GFN1-xTB (tight binding) run on Ag2PbBr4 (C2/m) (remark: doubtful: it relaxed to a cell whose proportions differ from the given one's by over 8%) finished: electron effective mass = 1.32 m_e
SCAN+rVV10 run on Ga4AlP3As2 (R3m) finished: electron effective mass = 0.11 m_e
MGGAC run on Mg2Zn4S2TeSe3 (C2) finished: electron effective mass = 0.23 m_e
PBEsol run on SrBeSbH (P3m1) finished: electron effective mass = 0.55 m_e
PBEsol run on MgHg2Zn2Te5 (R3m) (remark: doubtful: the gap is so narrow that the bands may be inverted) finished: electron effective mass = 0.03 m_e
PBEsol run on CsMgAgS2 (Cmme) finished: electron effective mass = 0.41 m_e
PBEsol run on KNaLi2Se2 (P4mm) finished: electron effective mass = 0.26 m_e
optB88-vdW run on Ca2GeSiN4 (I-4) finished: electron effective mass = 0.36 m_e
PBEsol run on scandium aluminate (R-3) finished: electron effective mass = 2.51 m_e
optB86b-vdW run on Al2SiGeTe6 (Cm) (remark: doubtful) finished: electron effective mass = 0.40 m_e
LDA run on Al4P2AsSb (Amm2) finished: electron effective mass = 0.28 m_e
PBEsol run on MgZn2S2Se (I-4m2) finished: electron effective mass = 0.17 m_e
LDA run on CdAt2 (R-3m) finished: electron effective mass = 0.11 m_e
PBEsol run on CuZn2AlS4 (I-42m) finished: electron effective mass = 0.19 m_e
PBEsol run on Ba2RhTaO6 (Fm-3m) (remark: doubtful) finished: electron effective mass = 0.44 m_e
HSE06 run on aluminium arsenate (Cmmm) finished: electron effective mass = 0.33 m_e
r²SCAN run on calcium pyrovanadate (C2/m) (remark: doubtful) finished: electron effective mass = 2.08 m_e
HLE16 run on LiNa2BiCl6 (R3) (remark: doubtful) finished: electron effective mass = 2.94 m_e
rMGGAC run on YAgSe2 (P3m1) finished: electron effective mass = 0.87 m_e
r²SCAN run on CaMgZnWO6 (R3) (remark: doubtful) finished: electron effective mass = 2.22 m_e
r²SCAN run on Pb3Zn2Te5 (I-4m2) finished: electron effective mass = 1.17 m_e
r²SCAN run on Ba3TiSe5 (I4/mcm) finished: electron effective mass = 2.40 m_e
PBEsol run on Y2CuAgSe4 (Cm) finished: electron effective mass = 0.70 m_e
r²SCAN run on ZrSi5C6 (R3) finished: electron effective mass = 0.47 m_e
rev-vdW-DF2 run on GaAsSiS (P3m1) (remark: doubtful) finished: electron effective mass = 0.45 m_e